Computed values

RPBE gives Co3Rh (Cmmm, No. 65) a density of states N(E) averaged over approximately EF ± 0.2 eV of 1.290 states/eV per atom, a mean Fermi velocity ⟨vF⟩ of 2.794 10⁵ m/s, a near-EF spin polarization of -61.99 % and a maximum local spin moment of 1.852 Bohr magnetons.
DFT-PBEsol gives CaO6Ru2Sr (I-42m, No. 121) a density of states N(E) averaged over approximately EF ± 0.2 eV of 0.571 states/eV per atom, a near-EF spin polarization of -22.83 % and a maximum local spin moment of 0.875 Bohr magnetons.
WC gives AlInMnNi (P4/mmm, No. 123) (biaxially strained by +1% in the (001) plane) a density of states N(E) averaged over approximately EF ± 0.2 eV of 0.587 states/eV per atom, a near-EF spin polarization of -0.30 % and a maximum local spin moment of 2.797 Bohr magnetons.
LAK gives InO3W (Pm-3m, No. 221) (+1.5% [001] uniaxial strain) (remark: doubtful) a density of states N(E) averaged over approximately EF ± 0.2 eV of 0.238 states/eV per atom.
DFT (r2SCAN) gives Ge4SiSn2V (Pm, No. 6) (in the Sn2PbSiGe4 lattice) a density of states N(E) averaged over approximately EF ± 0.2 eV of 0.413 states/eV per atom, a near-EF spin polarization of 38.55 % and a maximum local spin moment of 1.488 Bohr magnetons.
rSCAN gives Mo2N5W3 (P-6m2, No. 187) a density of states N(E) averaged over approximately EF ± 0.2 eV of 0.553 states/eV per atom.
revPBE+D3(BJ) predicts that SiSn (R3m, No. 160) (-2.25% [11-20] uniaxial strain) has a density of states N(E) averaged over approximately EF ± 0.2 eV of 0.109 states/eV per atom.
DFT (r2SCAN) gives ClCs2PZr (P-6m2, No. 187) a density of states N(E) averaged over approximately EF ± 0.2 eV of 0.865 states/eV per atom.
DFT (LDA) gives S6SnTaTi (P3m1, No. 156) (at p = 4 GPa) a density of states N(E) averaged over approximately EF ± 0.2 eV of 0.279 states/eV per atom.
DFT-PBE gives InMg5 (P-62m, No. 189) ((0001) in-plane biaxial strain of +2.4%, no out-of-plane cell relaxation) (remark: doubtful) a density of states N(E) averaged over approximately EF ± 0.2 eV of 0.433 states/eV per atom and a strain energy per atom of 6.597 meV/atom.
DFT (LDA) predicts that B2 CuZr ((001) in-plane biaxial strain of +1.5%, no out-of-plane cell relaxation) has a density of states N(E) averaged over approximately EF ± 0.2 eV of 1.325 states/eV per atom, a mean Fermi velocity ⟨vF⟩ of 3.113 10⁵ m/s, a strain energy per atom of 6.269 meV/atom and an avg. in-plane stress (+ = tension) of 3.975 GPa.
DFT-PBEsol gives Hf2SiC3 (Cm) (on the lattice of Ge2SiC3) a density of states N(E) averaged over approximately EF ± 0.2 eV of 0.557 states/eV per atom.
DFT-PBEsol predicts that AgTi (P4/nmm, No. 129) has a density of states N(E) averaged over approximately EF ± 0.2 eV of 0.560 states/eV per atom and a mean Fermi velocity ⟨vF⟩ of 4.152 10⁵ m/s.
WC predicts that MoP (P63/mmc, No. 194) has a density of states N(E) averaged over approximately EF ± 0.2 eV of 0.430 states/eV per atom.
SCAN gives GeSi4C4Sn (P3m1) (+1.6% biaxial strain in the (11-20) plane) a density of states N(E) averaged over approximately EF ± 0.2 eV of 0.133 states/eV per atom.
DFT-PBE gives HoB2 (P6/mmm) (-1% biaxial strain in the (0001) plane) (remark: doubtful) a density of states N(E) averaged over approximately EF ± 0.2 eV of 0.751 states/eV per atom and a near-EF spin polarization of -48.21 %.